Calculated properties

We ran HSE03 on a neutral vacant F site (3-fold site) in BaLaF₅ (C2/c) (28 atoms/cell) and found that its calculated largest gap near E_F is 6.539 eV, its calculated ε(lowest unoccupied) − ε(highest occupied) is 1.284 eV, its net spin magnetisation per cell is 1 μB and its max. atomic spin moment m_s is 0.073 μB.
We ran HSE06 on a neutral Br-on-I antisite in In2SnBr2I2 (P-1) (35-atom cell) and found that its calculated largest gap near E_F is 1.666 eV and its calculated ε(lowest unoccupied) − ε(highest occupied) is 1.666 eV.